Ru<sub>4</sub>GeP (P4mm, #99)
functional: optB86b-vdW
electronic density of states near the Fermi level (within about 0.4 eV): 0.973 states/eV per atom